compound & system & theory & remark & initial-state In 1s binding-energy shift (relative to its element's mean in the defect-free film) [eV] & initial-state In 1s binding-energy shift (relative to the same atom without the defect) [eV] \\
\hline
amorphous oxide with a metal composition of In:Ga:Zn = 1:4:1 & In atom (bonded to 6 O; 3.95 Å from the defect) at an O vacancy (charge +2; the missing O was bonded to 1 In and 2 Ga; nearest metals Ga at 2.1 Å, In at 2.1 Å, Ga at 2.6 Å, Ga at 3.0 Å and In at 3.5 Å) & r2SCAN meta-GGA & not checked against measurements; a learned potential made the glass; without the cell's charged background, about 0.2 eV higher per unit of positive charge; with the core hole its sign may differ & -0.03 & 0.07 \\
amorphous In-Zn oxide (In:Zn = 5:1) & In atom (bonded to 6 O; to 5 O without the defect; 2.77 Å from the defect) at interstitial H (charge -1; as a hydroxyl; nearest metals In at 2.5 Å, In at 2.6 Å, In at 2.6 Å, In at 2.8 Å and In at 2.9 Å) & r2SCAN meta-GGA & not checked against measurements; a learned potential made the glass; it may ionize in a larger cell; metals trap two of the electrons, and in HSE06 such forms are almost never as stable as charge +1; without the cell's charged background, about 0.2 eV higher per unit of positive charge; with the core hole its sign may differ & 0.06 & 0.08 \\
amorphous oxide with a metal composition of In:Ga:Zn = 4:1:1 & In atom (bonded to 5 O; 3.44 Å from the defect) at interstitial H (charge +1; as a hydroxyl; nearest metals Zn at 2.3 Å, Ga at 2.5 Å, In at 2.6 Å, In at 3.4 Å and In at 3.4 Å) & r2SCAN meta-GGA & not checked against measurements; a learned potential made the glass; includes a lasting rearrangement of the glass; without the cell's charged background, about 0.2 eV higher per unit of positive charge; with the core hole its sign may differ & 0.21 & 0.18 \\
amorphous In-Ga-O with In:Ga = 1:2 & In atom (bonded to 6 O; 3.06 Å from the defect) at interstitial H (charge -1; as a hydroxyl; nearest metals Ga at 2.5 Å, In at 2.7 Å, Ga at 2.8 Å, Ga at 3.0 Å and In at 3.1 Å) & r2SCAN meta-GGA & not checked against measurements; a learned potential made the glass; metals trap two of the electrons, and in HSE06 such forms are almost never as stable as charge +1; without the cell's charged background, about 0.2 eV higher per unit of positive charge; with the core hole its sign may differ & -0.25 & 0.14 \\
amorphous In-Ga oxide (In:Ga = 2:1) & In atom (bonded to 6 O; 3.73 Å from the defect) at an O vacancy (charge +2; the missing O was bonded to 3 In; nearest metals In at 1.8 Å, In at 2.1 Å, In at 2.5 Å, In at 3.3 Å and Ga at 3.3 Å) & r2SCAN meta-GGA & not checked against measurements; a learned potential made the glass; includes a lasting rearrangement of the glass; without the cell's charged background, about 0.2 eV higher per unit of positive charge; with the core hole its sign may differ & 0.53 & 0.55 \\
amorphous In-Zn oxide (In:Zn = 2:1) & In atom (with a share of the trapped electrons; neighbours O at 2.20, 2.26, 2.30 and 2.53 Å; nearest metal Zn at 2.80 Å; 2.45 Å from the defect) at interstitial H (charge -1; as a hydroxyl; nearest metals In at 2.4 Å, In at 2.7 Å, In at 2.7 Å, In at 2.8 Å and Zn at 2.8 Å) & r2SCAN meta-GGA & not checked against measurements; a learned potential made the glass; the structure isn't a minimum in HSE06; it may ionize in a larger cell; metals trap two of the electrons, and in HSE06 such forms are almost never as stable as charge +1; without the cell's charged background, about 0.2 eV higher per unit of positive charge; with the core hole its sign may differ & 0.51 & 0.48 \\
amorphous In-Ga-O with In:Ga = 3:1 & In atom (bonded to 5 O and 1 H; to 5 O without the defect; 2.00 Å from the defect) at an O vacancy holding one H (charge +1; as H on metal; the missing O was bonded to 3 In; nearest metals In at 2.2 Å, In at 2.5 Å, In at 2.6 Å, In at 2.8 Å and Ga at 3.0 Å) & r2SCAN meta-GGA & not checked against measurements; a learned potential made the glass; without the cell's charged background, about 0.2 eV higher per unit of positive charge; with the core hole its sign may differ & 0.34 & -0.03 \\
amorphous oxide with a metal composition of In:Ga:Zn = 3:1:1 & In atom (bonded to 5 O and 1 H; to 5 O without the defect; 2.44 Å from the defect) at an O vacancy with one H 2.7 Å away (charge -1; as H on metal; the missing O was bonded to 4 In; the metals nearest to the vacant site are In at 1.9 Å, In at 2.3 Å, In at 2.6 Å, In at 2.7 Å and In at 2.8 Å) & r2SCAN meta-GGA & not checked against measurements; a learned potential made the glass; it may ionize in a larger cell; metals trap two of the electrons, and in HSE06 such forms are almost never as stable as charge +1; without the cell's charged background, about 0.2 eV higher per unit of positive charge; with the core hole its sign may differ & 0.11 & -0.04 \\